Computed values

Crystal; Symmetry; System; Functional; Remark; Result; experimental value
GeC5; P3m1; +2.4% biaxial strain in the (0001) plane, other dimensions held; PET-OMat-S (machine-learned potential); -; "E_strain 16.76 meV/atom; mean in-plane stress σ∥ (positive = tensile) 13.56 GPa"; -
MnCo; P-6m2, no. 187; -; DFT-LDA; -; "density of states within about 0.2 eV of the Fermi energy 1.248 states/eV per atom; mean Fermi speed 3.292 10⁵ m/s"; -
WMoTiSi3; Amm2, no. 38; -; MACE-MPA-0 (machine-learned potential); without LO-TO splitting; highest-frequency Γ mode without LO–TO splitting 378 cm^-1; -
Zr4S5Se3; Pm, no. 6; constrained to the Pt4S5Se3 lattice; PBE+D3(BJ); -; "mean nearest-neighbor separation 2.501 Å; average Zr-site bond length (6 nearest neighbors) 2.557 Å"; -
SnSb2Te4; -; sheet; DFT (PBEsol); -; valence band maximum below the vacuum level 4.86 eV; -
NbN; P63/mmc; on the lattice of HfN; DFT (r2SCAN); without LO-TO splitting; highest-frequency Γ mode without LO–TO splitting 616 cm^-1; -
InSe; -; free-standing 2D crystal, isotropic in-plane strain of +2.4%; vdW-DF-C09; -; electron effective mass m* 0.18 m0; -
Hf3Co3Ge2Si; P2_1/m, no. 11; -; DFT (PBE); -; ΔEf -0.71 eV per atom; -
bcc Fe; Im-3m; -; BLYP; -; computed electronic band gap 0.00 eV; band gap 0 eV (a metal, no gap)
NaLiSiH6; F-43m; -; DFT (PBE); -; "average electronic part of the relative permittivity 3.359; mean long-wavelength refractive index 1.833; ne − no 0.000"; -
SnGeSe2; Pmn2_1, no. 31; -; vdW-DF; -; volume per atom 30.3 Å³ per atom; -
HfAgGa2; P4/mmm, no. 123; ε_biax = -1.5% in the (001) plane; DFT (PBE); doubtful; E_strain 4.861 meV/atom; -